diamond-cubic germanium in Fd-3m, substitutional Mo atom, total spin moment of 2 μB in the 0 charge state and 1 μB in the -1 charge state | r²SCAN (remark: the spin is unsure; one charge would lose its carrier to a band; such barriers missed their lab check, and real ones can be far lower) | classical e⁻ capture barrier (CCD curve crossing, q_initial = 0) 0.11 eV | E_b (Marcus), electron capture, q = 0 0.11 eV | classical hole trapping barrier from configuration-coordinate potential energy curves, defect charge -1 before capture 1.13 eV | nonradiative hole capture barrier in the Marcus approximation, charge state -1 before capture 0.95 eV
hydroxylated (111) face of MgO carrying 13.1 bridge-bonded OH groups per square nanometer, onto which 6.6 HF per square nanometer have been adsorbed, removal of one surface atom as MgF2(g), simulation cell with a 0.92 nm² cross-section parallel to the surface | rev-vdW-DF2//r2SCAN+rVV10 (remark: not checked against measurements; a rebuilt layer, which a real surface needn't reach; an upper bound) | energy of removal at the most favourable site found, using surface ligands where any are needed 5.31 eV